Computed values

When the reactant complex of the gas-phase oxidative addition Ir(Me-amd)(CO) + CH3CH2I → Ir(Me-amd)(C2H5)I(CO) (singlet; Me-amd: N,N'-dimethylacetamidinate) is calculated with r2SCAN-D4//ωB97X-D3(BJ) (remark: not checked against measurements), the relative enthalpy at 298 K (vs. separated reactants) is -140.4 kJ/mol.

When the gas-phase protolysis Ga(C2H5)3 + CH3CH2OH → Ga(CH3CH2O)(C2H5)2 + C2H6 is calculated with ωB97X-D3(BJ), the ΔS_r(T = 298 K, P = 1 bar) is -14.3 J/(mol K) and the change in zero-point energy on reaction is 3.0 kJ/mol.

When the (Mg_Zr + C_O) complex in baddeleyite (ZrO₂) (charge +1, spin 1/2, on the O site with 3 Zr at a mean 2.09 Å, about C1 symmetry, nucleus: O with 1 C at 1.40 Å and 2 Zr at 2.12 to 2.17 Å, 1.4 Å from the atom with the most spin) is calculated with r2SCAN on HSE06 geometries (remark: this charge is never the stable one), the electric quadrupole interaction constant eQV_zz/h of O-17 is -6.19 MHz and the integrated spin magnetization in the atom's Voronoi volume is 0.087 electrons.

We ran r2SCAN+rVV10//rev-vdW-DF2 on the reaction Rh(EtCp)(CO)2* → Rh(cyclo[C(CHCH3)CHCHCHCH])(CO)2* + H* on Rh(111) precovered with 1.3 (EtCp) per nm² (lateral cell area: 1.57 nm²) (remark: the same calculation in rev-vdW-DF2 missed its lab check on clean surfaces' barriers; the slab's lower magnetic state isn't used) and found that its energy barrier for the surface reaction from the adsorbed initial state is 0.55 eV and its transition-state level on the energy profile, with the gas-phase reactant as zero is -3.41 eV.

We ran LAK on r2SCAN geometries on bulk SiGe (F-43m) in which Se substitutes for 6.25% of the Si (N_Se = 1.5×10²¹ cm⁻³) (alloy with chemical order, periodic uncharged dopants, r2SCAN-optimized lattice of the undoped material, site-symmetry group -43m, spin-orbit effects ignored) (remark: not checked against measurements; its carriers are neither clearly free nor bound) and found that its energy shift of the top of the valence band on doping, with the cores of the host atoms lined up is -0.184 eV, its retained spectral weight at the valence band maximum (VBM) is 94 % and its fraction of the valence band edge state on selenium is 3.8 %.

When a v_P center in zinc-blende GaP (spin-polarized, total moment 0 μB at charge state -1 and 1 μB at charge state -2) is calculated with DD-r2SCAN (remark: one charge is never the lowest (negative U)), the (2-/-) level relative to the valence band maximum is 2.08 eV and the (2-/-) level's depth below the conduction band minimum is 0.27 eV.

When the (Nᵢ + Bi_Si) complex in Si-I (charge +1, spin 1/2, about Cs symmetry, nucleus: Si with 1 N at 1.76 Å and 3 Si at 2.33 to 2.41 Å, 3.08 Å from the atom with the most spin) is calculated with DD-PBE0 on HSE06 geometries (remark: sensitive to the k-mesh), the integrated spin magnetization in the atom's Voronoi volume is 0.024 electrons.

When the reaction (EtCp)* → cyclo[C(CHCH3)CHCHCHCH]* + H* on Si-terminated NiSi2(111) precovered with 15.6 Si per nm² (lateral cell area: 1.15 nm²) is calculated with rev-vdW-DF2 (remark: the surface itself rearranges; the layer rearranges into a lower form than its reference), the transition-state C–H bond length for the bond being broken is 1.90 angstrom, the TS imaginary mode frequency with a frozen slab (absolute value) is 479 1/cm, the net atomic Bader charges summed over the adsorbate in the transition state is -1.02 e and the ΔZPE‡ (forward) is -0.19 eV.

We ran PBEsol on r2SCAN geometries on Be on Zr's site in amorphous Ru50Zr50 (mean over sites) (remark: the same calculation in r2SCAN missed its lab check; a learned potential made the glass; only 1 site gave a value; sites were chosen for an easy hop of the host's atom) and found that its E_a(vacancy hop) − E_a(Zr self-hop), from barrier difference minus vacancy binding is 0.02 eV.

We ran r2SCAN on the (Zr_Hf + Lu_Hf) complex in baddeleyite-type HfO₂ (charge state -1) and found that its Bader charge of one O atom 3.0 Å from the defect center (lower value of the 2 types at that distance) is -1.37 e, its O QTAIM charge (single atom, 3.0 Å from the defect centre, higher-valued of 2 site types there) is -1.30 e, its Bader effective charge of an individual Hf atom at a distance of 3.1 Å from the defect center is 2.65 e, its Bader effective charge of an individual O atom at a distance of 3.3 Å from the defect center is -1.37 e, its average partial charge from Bader analysis of 2 oxygen atoms 3.8 Å away from the defect center is -1.37 e and its average partial charge from Bader analysis of 3 oxygen atoms 4.1 Å away from the defect center is -1.36 e.

When a Zn atom (bonded to 7 Al of the surface) of the adsorbed product of the step ZnEt* → Zn* + Et* (earlier: ZnEt2 dissociates at its bond to Et) on pristine aluminum (111) substrate (adsorbed at a surface density of 0.91 × 10¹⁴ per cm²) is calculated with RPBE ΔSCF on r2SCAN+rVV10 geometries (remark: its lab check passed, but had no case like this; its calibration, in a metal, may not carry over; the product may have lower forms), the Zn 2p3/2 core-level binding energy (CLBE, Fermi-level reference, aligned to one measured peak) is 1021.59 eV.

We ran r2SCAN+rVV10 on the band of the C-C stretch of CH3 bonded to C (mixed with the rock of CH3 bonded to C; symmetric N-C stretch of CH bonded to two C and N; the highest in wavenumber of 3 such; one mode per cell) at the reacting site after the step SiH3(NiPr2) → SiH3* + NiPr2* on bare Mo(110) (1.1 nm² cell) (remark: the product may have lower forms) and found that its ⟨d⟩ of the stretching bonds is 1.527 angstrom, its bond-projected interatomic force constant in Cartesian coordinates is 16.7 eV/Å² and its band composition (share of the assigned motion) is 40 %.